First-principles data

monoclinic Sc₄CoRh₅Sn₄ (space group Pm)
functional: HSE06
E_f: -0.98 eV atom⁻¹